DFT results

Task: estimate the ωB97M-V//r2SCAN+rVV10 result for the reaction GeH2(g) + H* → GeH3* (insertion in a surface bond) at a surface Si atom that is rebonded to a step on hydrogen-terminated Si(001)-2×1 surface with SB steps in the rebonded configuration (A = 4.73 nm² per surface cell) (remark: not checked against measurements).
Answer: adsorption energy before reaction (negative if bound) -0.88 eV and reaction energy (from the separated reactants to the product) -2.00 eV